Q: What does r2SCAN with HSE06 band edges give for La on Sr's site in SrGaAlS4 (P4/nbm) (in the growth that favours it most) (remark: further charges may be stable)?
A: The midgap formation energy is -0.26 eV.

Q: What does r2SCAN+rVV10 with HSE06 band edges give for a selenium monovacancy in monoclinic InTm$_2$Na$_3$Se$_6$ (C2/m) (lattice site 8j, frac. coords. 0.24 0.34 0.73, grown under conditions where the defect forms most readily) (remark: further charges may be stable)?
A: The midgap formation energy is 1.55 eV.

Task: estimate the r2SCAN+rVV10 with HSE06 band edges result for Cl on O's site in C11H10O3 (P21) (site 2a at 0.13 0.5 0.02, in equilibrium with the phases into which the crystal would decompose).
Answer: midgap formation energy 0.37 eV

Q: What does r2SCAN with HSE06 band edges give for N on S's site in Cu3PSe2S2 (Pmn21) (in the growth that favours it most)?
A: The midgap formation energy is 1.46 eV.

Q: What does r2SCAN with HSE06 band edges give for a substitutional germanium impurity at the phosphorus site in orthorhombic BaP$_{10}$ (Cmc2$_1$) (4a site at x = 0, y = 0.41, z = 0.22, growth conditions giving the lowest defect formation energy)?
A: The midgap formation energy is 0.82 eV.

Task: estimate the r2SCAN+rVV10 with HSE06 band edges result for a substitutional chlorine impurity at the sulfur site in molybdenite (molybdenum(IV) sulfide) (P6$_3$/mmc) (in the growth limit that most favours this defect).
Answer: midgap formation energy 1.24 eV

Task: estimate the r2SCAN with HSE06 band edges result for an oxygen monovacancy in Ruddlesden–Popper Zr$_2$Ba$_3$O$_7$ (2b position, fractional coordinates 0, 0, 0.5, optimal growth conditions for forming the defect) (remark: further charges may be stable).
Answer: midgap formation energy -1.90 eV

Q: What does r2SCAN with HSE06 band edges give for gallium on the cadmium site in rhombohedral Ga$_4$CdAs$_4$Se (R3m) (in the growth limit that most favours this defect)?
A: The midgap formation energy is -0.06 eV.

Q: What does r2SCAN+rVV10 with HSE06 band edges give for a substitutional nitrogen impurity at the sulfur site in trigonal Mo$_2$Se$_3$S (P3m1) (in the growth limit that most favours this defect)?
A: The midgap formation energy is 1.38 eV.

Task: estimate the r2SCAN with HSE06 band edges result for N vacancy in Y3ONS2 (C2/m) (in the growth that favours it most) (remark: further charges may be stable).
Answer: midgap formation energy 0.00 eV

Q: What does r2SCAN with HSE06 band edges give for a substitutional fluorine impurity at the oxygen site in alpha-copper(I) gallium oxide (in the growth limit that most favours this defect)?
A: The midgap formation energy is 1.50 eV.

Task: estimate the r2SCAN with HSE06 band edges result for nitrogen on the zinc site in trigonal Zn$_2$MgN$_2$ (P$\bar{3}$m1) (in equilibrium with the competing phases the host would decompose into) (remark: further charges may be stable).
Answer: midgap formation energy 2.86 eV

Task: estimate the r2SCAN+rVV10 with HSE06 band edges result for selenium on the sulfur site in triclinic Ge$_4$SeS$_3$ (P$\bar{1}$) (Wyckoff position 2i (0.19, 0.21, 0.66), at the chemical potential limit that most favours the defect).
Answer: midgap formation energy 0.02 eV

Q: What does r2SCAN with HSE06 band edges give for selenium on the sulfur site in monoclinic Cu$_2$B$_2$SeS$_3$ (C2) (growth environment most conducive to this defect, lattice site 4c (0.25, 0.77, 0.31))?
A: The midgap formation energy is 0.16 eV.

Task: estimate the r2SCAN with HSE06 band edges result for Ti on Ta's site in Mg2TaN3 (C2/m) (in the growth that favours it most).
Answer: midgap formation energy 0.34 eV

Q: What does r2SCAN+rVV10 with HSE06 band edges give for interstitial H in HgCd3Se4 (Pmn21) (in the growth that favours it most)?
A: The midgap formation energy is 1.30 eV.